DFT results

[PBEsol ΔSCF on r2SCAN+rVV10 geometries] clean Co(0001) surface, Cl atom (bonded to 3 Co of the surface; one of 2 alike) of the adsorbed product of the step SiH2Cl* → SiH2* + Cl* (earlier: SiH2Cl2 dissociates at its bond to Cl), coverage 1.19 per nm² (remark: its lab check passed, but had no case like this; the product may have lower forms): Cl 2p3/2 binding energy (referenced to the Fermi level, calibrated to one measured line) = 198.67 eV